| compound | case | theory | remark | shortest edge length of the pseudo-cubic unit cell [angstrom] | intermediate-length cell edge in the pseudocubic setting [angstrom] | largest pseudocubic lattice parameter [angstrom] |
|---|---|---|---|---|---|---|
| monoclinic ZrO$_2$, space group P21/c, doped with gadolinium (6.25% of cation sites) and containing 1.56% compensating oxygen vacancies | film constrained in plane to the (111) net of the polar phase, biaxially strained by +3%, own lowest-energy orientation, alloy modeled by one Zr$_{30}$Gd$_2$O$_{63}$ SQS | r²SCAN+rVV10 | not checked against measurements | 5.040 | 5.184 | 5.373 |
| antipolar orthorhombic (Pbca) HfO2 | clamped to the polar phase's (001) plane at 0% biaxial strain, in its own lowest orientation | r²SCAN+rVV10 | not checked against measurements | 4.996 | 5.019 | 5.231 |
| monoclinic (P21/c) HfO2 with Mg on 3.12% of the cation sites and compensating vacancies on 1.56% of the O sites | clamped to the polar phase's (111) plane at +3% biaxial strain, in its own lowest orientation, one quasi-random Hf31MgO63 cell | DFT (PBEsol) | not checked against measurements | 4.959 | 5.121 | 5.319 |
| Sm-doped tetragonal (P42/nmc) Hf$_{0.5}$Zr$_{0.5}$O$_2$ with Sm on 18.8% of cation sites and compensating vacancies on 4.69% of O sites | zero stress, one Hf$_{13}$Zr$_{13}$Sm$_6$O$_{61}$ special quasirandom structure (SQS) | hybrid DFT (HSE06) | not checked against measurements; the tetragonal cell is distorted, and is tetragonal only on average; nearer to cubic than to tetragonal | 5.157 | 5.167 | 5.180 |
| antipolar orthorhombic ZrO$_2$ (space group Pbca) in which gallium and scandium substitute for 3.12% and 3.12% of the cations, respectively, and 1.56% of the oxygen sites are left empty to compensate | zero stress, one Zr$_{30}$GaScO$_{63}$ special quasirandom structure (SQS) | DFT (PBEsol) | not checked against measurements | 5.018 | 5.073 | 5.234 |
| Sr-doped tetragonal (P42/nmc) Hf$_{0.5}$Zr$_{0.5}$O$_2$ with Sr on 6.25% of cation sites and compensating vacancies on 3.12% of O sites | film constrained in plane to the (111) net of the polar phase, biaxially strained by 0%, own lowest-energy orientation, alloy modeled by one Hf$_{15}$Zr$_{15}$Sr$_2$O$_{62}$ SQS | r²SCAN+rVV10 | not checked against measurements; the tetragonal cell is distorted, and is tetragonal only on average | 5.126 | 5.140 | 5.153 |
| polar o-Hf$_{0.5}$Zr$_{0.5}$O$_2$ with 6.25% of the cations replaced by Al and 1.56% of the O sites left vacant as compensation | film constrained in plane to the (001) net of the polar phase, biaxially strained by +3%, own lowest-energy orientation, alloy modeled by one Hf$_{15}$Zr$_{15}$Al$_2$O$_{63}$ SQS | DFT (r2SCAN) | not checked against measurements | 4.959 | 5.181 | 5.418 |
| O-deficient antipolar orthorhombic (Pbca) HfO$_2$ with 1.56% of the O sites vacant, uncompensated | constrained to polar-phase (001) (ε$_{biaxial}$ = +2%), own most stable orientation, Hf$_{32}$O$_{63}$ per cell | r²SCAN+rVV10 | not checked against measurements | 4.911 | 5.117 | 5.334 |
| tetragonal polymorph of ZrO$_2$ (P42/nmc) with cerium replacing 6.25% of the host cations | zero stress, one Zr$_{30}$Ce$_2$O$_{64}$ special quasirandom structure (SQS) | hybrid DFT (HSE06) | not checked against measurements | 5.095 | 5.097 | 5.218 |
| monoclinic Hf$_{0.5}$Zr$_{0.5}$O$_2$, space group P21/c, doped with strontium (6.25% of cation sites) and containing 3.12% compensating oxygen vacancies | zero stress, one Hf$_{15}$Zr$_{15}$Sr$_2$O$_{62}$ special quasirandom structure (SQS) | DFT (LDA) | not checked against measurements | 5.072 | 5.196 | 5.240 |
| 6.25 cat.% La + 3.12 cat.% Ce co-doped tetragonal Hf$_{0.5}$Zr$_{0.5}$O$_2$ (P42/nmc) with compensating O vacancies on 1.56% of O sites | zero stress, one Zr$_{15}$Hf$_{14}$La$_2$CeO$_{63}$ special quasirandom structure (SQS) | r²SCAN+rVV10 | not checked against measurements | 5.117 | 5.131 | 5.192 |
| monoclinic ZrO$_2$, space group P21/c, doped with gallium (6.25% of cation sites) and containing 1.56% compensating oxygen vacancies | film constrained in plane to the (001) net of the polar phase, biaxially strained by -2%, own lowest-energy orientation, alloy modeled by one Zr$_{30}$Ga$_2$O$_{63}$ SQS | r²SCAN+rVV10 | not checked against measurements | 4.950 | 5.156 | 5.367 |
| antipolar orthorhombic Pbca ZrO$_2$ with a strontium cation fraction of 3.12% and a compensating oxygen-vacancy concentration of 1.56% of O sites | film constrained in plane to the (001) net of the polar phase, biaxially strained by +1%, own lowest-energy orientation, alloy modeled by one Zr$_{31}$SrO$_{63}$ SQS | r²SCAN+rVV10 | not checked against measurements | 5.008 | 5.117 | 5.334 |
| m-Hf$_{0.5}$Zr$_{0.5}$O$_2$ (space group P21/c) with substitutional La at 12.5% and Ge at 6.25% of cation sites plus charge-compensating vacancies at 3.12% of O sites | zero stress, one Hf$_{13}$Zr$_{13}$La$_4$Ge$_2$O$_{62}$ special quasirandom structure (SQS) | DFT (PBEsol) | not checked against measurements | 5.165 | 5.200 | 5.320 |
| Ge-doped non-polar orthorhombic Hf$_{0.5}$Zr$_{0.5}$O$_2$ (Pbcn), Ge on 3.12% of cation sites, 1.56% of O sites vacant and uncompensated | zero stress, one Zr$_{16}$Hf$_{15}$GeO$_{63}$ special quasirandom structure (SQS) | r²SCAN+rVV10 | not checked against measurements | 4.961 | 5.202 | 5.665 |
| m-Hf$_{0.5}$Zr$_{0.5}$O$_2$ (space group P21/c) with substitutional Al at 6.25% and Ce at 3.12% of cation sites plus charge-compensating vacancies at 1.56% of O sites | zero stress, one Zr$_{15}$Hf$_{14}$Al$_2$CeO$_{63}$ special quasirandom structure (SQS) | r²SCAN+rVV10 | not checked against measurements | 5.114 | 5.178 | 5.270 |
| Sb-doped tetragonal (P42/nmc) HfO$_2$ with Sb on 18.8% of cation sites and compensating vacancies on 4.69% of O sites | zero stress, one Hf$_{26}$Sb$_6$O$_{61}$ special quasirandom structure (SQS) | r²SCAN+rVV10 | not checked against measurements; the tetragonal cell is distorted, and is tetragonal only on average | 5.111 | 5.119 | 5.210 |
| P21/c ZrO$_2$ with 3.12% of the cations replaced by Mg and 6.25% by Nb | zero stress, one Zr$_{29}$Nb$_2$MgO$_{64}$ special quasirandom structure (SQS) | r²SCAN+rVV10 | not checked against measurements | 5.110 | 5.216 | 5.279 |
| Pca2₁ Hf$_{0.5}$Zr$_{0.5}$O$_2$ with 6.25% Ti on the cation sites | film constrained in plane to the (111) net of the polar phase, biaxially strained by +2%, own lowest-energy orientation, alloy modeled by one Hf$_{15}$Zr$_{15}$Ti$_2$O$_{64}$ SQS | DFT (PBEsol) | not checked against measurements | 5.051 | 5.070 | 5.295 |
| tetragonal polymorph of Hf$_{0.5}$Zr$_{0.5}$O$_2$ (P42/nmc) with cerium replacing 6.25% of the host cations | film constrained in plane to the (111) net of the polar phase, biaxially strained by 0%, own lowest-energy orientation, alloy modeled by one Hf$_{15}$Zr$_{15}$Ce$_2$O$_{64}$ SQS | DFT (PBEsol) | not checked against measurements | 5.077 | 5.084 | 5.199 |
| monoclinic P21/c phase of HfO$_2$ with 6.25 cat.% Sc, a compensating O-vacancy site fraction of 1.56% and an uncompensated one of 1.56% | zero stress, one Hf$_{30}$Sc$_2$O$_{62}$ special quasirandom structure (SQS) | DFT (r2SCAN) | not checked against measurements | 5.117 | 5.171 | 5.289 |
| monoclinic (P21/c) Hf0.5Zr0.5O2 with Ca on 3.12% of the cation sites, compensating vacancies on 1.56% of the O sites and uncompensated vacancies on 1.56% of the O sites | stress-free, one quasi-random Zr16Hf15CaO62 cell | DFT (PBEsol) | not checked against measurements | 5.121 | 5.194 | 5.291 |
| P21/c Hf$_{0.5}$Zr$_{0.5}$O$_2$ | film constrained in plane to the (011) net of the polar phase, biaxially strained by +1%, own lowest-energy orientation, alloy modeled by one Hf$_{16}$Zr$_{16}$O$_{64}$ SQS | r²SCAN+rVV10 | not checked against measurements | 4.989 | 5.241 | 5.303 |
| monoclinic (P21/c) ZrO2 with Ce on 12.5% of the cation sites | stress-free, one quasi-random Zr28Ce4O64 cell | DFT (r2SCAN) | - | 5.220 | 5.239 | 5.404 |